Simulation summary

The (001) facet of monoclinic NiPdSi₂ [P2₁/m, no. 11] (film 5.9 angstroms in thickness) was studied in PBE, where its density of states N(E) averaged over approximately EF ± 0.2 eV equals 0.544 states/eV per atom. Gallium-site aluminum (site 3 of 3) in monoclinic Ga₃InSc₂N₆ [Pm, no. 6] (1 in every 6 substituted) was studied in PET-MAD-S 1.6+D3(BJ) (machine-learned potential), where its substitutional energy equals -2.22 eV. monoclinic Ge₃Si₂C [Cm, no. 8] was studied in PBEsol, where its shortest interatomic distance equals 1.900 angstrom. Within SCAN, FeB-type TiSi [Pnma] is found to have a density of states N(E) averaged over approximately EF ± 0.4 eV of 0.358 states/eV per atom. Within PBEsol+D3(BJ), a sheet of InGaSe2 [P-3m1] (1 layer) (remark: doubtful: it includes the strain energy of another functional's geometry) is found to have a ΔEf of -0.36 eV/atom. Within PBE, orthorhombic ordered Ge₀.₅Si₀.₅O₂ [Pmmm, no. 47] is found to have a directionally averaged hole effective mass (harmonic mean) of 1.350 mₑ. The (100) facet of tetragonal LiBaTeF [P4/nmm, no. 129] (film 4.5 angstroms in thickness) was studied in PBEsol, where its ionisation energy equals 4.83 eV. A 2D form of ordered In₀.₅Ga₀.₅S was studied in r2SCAN, where its ionisation energy equals 6.62 eV. Within PBEsol, Cl substituting for O in nitratine (NaNO3) [R-3c] (4.17% Cl) is found to have a unit-cell parameter a of 5.166 angstrom, a c lattice constant of 16.89 angstrom, an avg. dopant–NN distance of 2.251 angstrom and a relative change in volume per atom of 5.083 %. Nitrogen-site oxygen (next to 2 Ge and 1 Si) in tetragonal ordered Ge₂.₅Si₀.₅N₄ [I4̄, no. 82] (12.5% O-doped) was studied in r2SCAN, where its unit-cell parameter a equals 6.942 angstrom, its c lattice constant equals 6.601 angstrom, its average bond length at the dopant site (3 nearest neighbors) equals 1.946 angstrom and its relative change in volume per atom equals 3.330 %. A neutral Br vacancy (4-fold site) in KSn2Br5 [I4/mcm] (32-atom cell) was studied in PBE (remark: doubtful), where its cell spin magnetic moment equals 0.482 μB and its largest atomic spin magnetic moment equals 0.105 μB. The (110) surface of chalcopyrite CdSnAs2 [I-42d] (8.6 Å film) was studied in PBEsol, where its avg. NN distance rNN equals 2.599 angstrom, its film thickness measured between the outermost atomic centers equals 7.332 angstrom and its shortest interatomic distance equals 2.535 angstrom. A neutral gallium interstitial in monoclinic ordered Ga₀.₆Al₀.₄As [Cm, no. 8] (30 atoms per supercell) was studied in PBE, where its largest displacement of a host atom equals 0.140 angstrom. Measurements on bulk HfO2 (phase not stated) find a smallest direct gap of 5.9 eV. Within HSE06@PBE, the (100) facet of orthorhombic HfO₂ [Pca2₁, no. 29] (film 10.5 angstroms in thickness) is found to have a calculated direct band gap of 5.957 eV. Within PBEsol, a neutral In-on-Al antisite in InAlPSb [P3m1] (36-atom cell) is found to have a mean radial shift ⟨Δr⟩ of the defect's first neighbours (negative if inward) of 0.125 angstrom and a largest displacement of a host atom of 0.129 angstrom. The (001) surface of SnHf3O8 [Immm] (3.4 Å film) was studied in SevenNet-0 (machine-learned potential), where its surface energy per unit area equals 1.76 J m-2. Measurements on InN (P63mc) find a formation enthalpy of -4.8 kcal/mol (298 K). Within PBE, InN (remark: doubtful: it includes the strain energy of another functional's geometry) is found to have a ΔEf of 0.11 eV/atom. In the lab, bulk Ni (phase not stated) shows a band gap of 0 eV (a metal, no gap). The (11-20) surface of hcp Ni [P63/mmc] (3.7 Å film) was studied in PBE, where its calculated band gap equals 0.00 eV. Within LDA, the (100) facet of tetragonal NbSiAs [P4/nmm, no. 129] (film 8.8 angstroms in thickness) is found to have an electron work function of 4.76 eV. A 2D form of trigonal VSeTe [P3̄m1, no. 164] (3-layer-thick film) was studied in PBE+D3(BJ) (remark: doubtful), where its electron work function equals 5.32 eV. The (112̄0) facet of hexagonal WHfN₂ [P6̄m2, no. 187] (film 4.4 angstroms in thickness) was studied in PBE, where its electron work function equals 4.02 eV. The (11-20) surface of Ga3AsSb2 [P3m1] (8.5 Å film) was studied in PBEsol, where its avg. NN distance rNN equals 2.546 angstrom, its film thickness measured between the outermost atomic centers equals 7.151 angstrom and its shortest interatomic distance equals 2.440 angstrom. A film with its surfaces parallel to the (010) planes of CdAs (approximately 8 Å thick, with Bi on the outermost As sites) was studied in PBE, where its electron affinity equals 3.76 eV. Within PBE, a neutral lithium vacancy defect in cubic Pd₂LiSb [Fm3̄m, no. 225] (32 atoms per supercell) is found to have a density of states N(E) averaged over approximately EF ± 0.4 eV of 0.453 states/eV per atom. Within LDA, O substituting for N (site 2 of 4) in Ge3N4 [P31c] (1 in 16) (remark: doubtful) is found to have a cell spin magnetic moment of 0.009 μB and a largest atomic spin magnetic moment of 0.000 μB. orthorhombic NiCo₂Fe₃ [Cmmm, no. 65] was studied in PBE, where its unit-cell parameter a equals 3.892 angstrom, its b lattice parameter equals 11.68 angstrom, its c lattice constant equals 3.029 angstrom, its crystallographic density Dx equals 8.301 g/cc, its avg. NN distance rNN equals 2.455 angstrom and its shortest interatomic distance equals 2.445 angstrom. Within r2SCAN+D3(BJ)-ATM, rhombohedral ordered Cs₂Sn₀.₅Ge₀.₅I₆ [R3̄m, no. 166] is found to have a calculated band gap of 0.00 eV. Within PBEsol, Zn substituting for Al in LuAl3 [P63/mmc] (1 in 18) is found to have a density of states N(E) averaged over approximately EF ± 0.4 eV of 0.379 states/eV per atom. triclinic Cd₂NiCoSb₈ [P1̄, no. 2] was studied in PBEsol (remark: doubtful: it includes the strain energy of another functional's geometry), where its E_mix (ref. NiCdSb₄ and CoCdSb₄, both P21/c) equals 0.117 meV per atom. GaScO3 [R32] was studied in PBEsol (remark: doubtful), where its directionally averaged hole effective mass (harmonic mean) equals 1.408 mₑ. Within PBE+D3(BJ), Ga3Te2Se [C2/m] is found to have a unit-cell parameter a of 17.35 angstrom, a b lattice parameter of 4.000 angstrom and a c lattice constant of 10.18 angstrom. rhombohedral SnZnTe₃ [R3m, no. 160] was studied in PBEsol, where its unit-cell parameter a equals 4.179 angstrom, its c lattice constant equals 26.86 angstrom, its crystallographic density Dx equals 6.950 g/cc, its avg. NN distance rNN equals 2.853 angstrom and its shortest interatomic distance equals 2.695 angstrom.